Formula  System  Method  Remark  Result
Si(111) with a full layer of H, one on each top Si atom  etch step (*Si)SiH3 + HCl(g) → *SiH + SiH3Cl(g) (HCl breaking the last Si-Si back bond), 1.15 nm² supercell  ωB97M-V//r²SCAN+rVV10 with a CCSD(T) cluster correction  r2SCAN+rVV10 missed its lab check on barriers  intrinsic activation energy (relative to the adsorbed reactant) 1.64 eV; transition-state energy relative to the separated reactants 1.49 eV; reverse barrier height referenced to the adsorbed products 2.27 eV; effective barrier including desorption, defined as the largest rise from any state to a later state 1.64 eV
a-SiO2, surface OH number density = 4.1 per nm²  etch step (*O)3SiF + HF(g) + H2O(g) → (*O)2SiF2 + *OH + H2O(g) (HF breaking the Si-O back bond, with H2O as the proton's relay), initial bond lengths at one Si site: Si–F 1.58 Å, Si–O 1.60, 1.61, 1.63 Å, cell area 1.45 nm²  ωB97M-V//r²SCAN+rVV10 with a CCSD(T) cluster correction  r2SCAN+rVV10 missed its lab check on barriers; one patch of a glass that a learned potential made; one site of one small amorphous model; the reference surface relaxed to a lower form; the surface is metastable, as it has a lower form  intrinsic activation energy (relative to the adsorbed reactant) 1.03 eV; transition-state energy relative to the separated reactants -0.13 eV; reverse barrier height referenced to the adsorbed products 1.84 eV